| Compound | Space group | Case | Theory | Remark | Result |
|---|---|---|---|---|---|
| Ba3Pt4Sn4 | I-43m | - | PBEsol | - | density of states within about 0.4 eV of the Fermi level 0.617 states/eV per atom; shear modulus (Hill average) 12.51 GPa; Young's modulus (Hill average) 35.60 GPa; elastic constant C11 114.0 GPa; elastic constant C12 57.69 GPa; elastic constant C44 6.76 GPa |
| Ba2WO5 | Pnma | Fe_W, 1 of 4 replaced | r²SCAN | - | lattice constant a 7.391 Å; lattice constant b 5.697 Å; lattice constant c 11.50 Å; mean distance from the doped site to its 6 nearest neighbours 1.873 Å; change in volume per atom -1.399 % |
| Sc3Ru3ZnGa8 | R3m | closely spaced dopants | r²SCAN+SOC | doubtful: it includes the strain energy of another functional's geometry | interaction energy of the pair (negative for attraction) 0.058 eV |
| CaTi2WO8 | C2/m | - | PET-OMAD-S (machine-learned potential) | doubtful: it relaxed to a cell whose proportions differ from the given one's by over 8% | volume 12 Å³ per atom |